Formula  Space group  Case  Method  Remark  Result
Pr4GaGe3  Pmm2  -  r²SCAN+rVV10  -  mean atomic volume 25.8 Å^3/atom
NbCuO$_{3}$F  No. 2  -  r²SCAN+U with independent particles and r²SCAN+U's gap, at 589 nm  -  birefringence Δn at 589 nm for a photon energy below the direct gap 0.348; refractive index at 589 nm (for photon energies below the direct gap) 2.25
ZrSe2  P-3m1  -  phonons at Γ and the response to a field (r²SCAN+rVV10)  -  zero-frequency dielectric constant ε(0) given to AMSET 40.2; effective polar optical phonon energy 30 meV
Ag$_{2}$CaO$_{4}$  No. 88  -  r²SCAN+rVV10  -  shear modulus 50 GPa; elastic modulus (E) 132 GPa
Sc4As2O9  P1  -  r²SCANh  -  mean atomic volume 14.1 Å^3/atom
β-NaFeO2-type cadmium germanium nitride  -  -  DD-RSH-CAM with spin-orbit coupling  -  theoretical VBM–CBM gap 2.53 eV
Dy$_{2}$O$_{5}$C  No. 63  -  DFT-HSE06  4f levels left out  theoretical minimum direct energy gap 6.01 eV; theoretical band gap in the presence of spin-orbit coupling 5.99 eV
ZnTeO$_{4}$  No. 14  -  r²SCAN+rVV10  -  bulk elastic modulus 151 GPa
SnZrTe  No. 129  -  the bands' velocities (r²SCAN, with PBEsol's spin-orbit correction)  -  r2SCAN plasma frequency 1.91 eV
alumotantite (aluminum tantalate)  -  -  DFT-HSE06  -  ε(0) 32.5
Tc$_{2}$Si  No. 139  -  DFT-r2SCAN  -  mean atomic volume 13.2 Å^3/atom
Ni$_{4}$ZrP$_{2}$(211) surface  No. 136  spin-restricted  DFT-r2SCAN  -  WF 4.52 eV
cubic SrVO3  Pm-3m  -  r²SCAN+U  -  largest site-resolved magnetic moment 0.87 μ_B; J$_{s}$ 0.21 T; abs((N_↑ − N_↓)/(N_↑ + N_↓)) at E$_{F}$ 100 %; energy of the lowest non-ferromagnetic order relative to the ferromagnetic state 26 meV per magnetic atom
BeZnTe$_{2}$  No. 122  temperature: 300  derived from AMSET without the carriers' screening of phonons (r²SCAN's bands fitted to HSE06's, with spin-orbit coupling), and from the phonons' Boltzmann equation (r²SCAN+rVV10)  -  ZT_max (n-type, T = 900 K, κ$_{ph}$ scaled from 300 K) 0.535
Pd$_{4}$Te  No. 43  -  DFT-r2SCAN  -  bulk elastic modulus 136 GPa
ordered Mg$_{0.4}$Cd$_{0.6}$Se  No. 36  -  DFT-HSE06  -  theoretical minimum direct energy gap 2.31 eV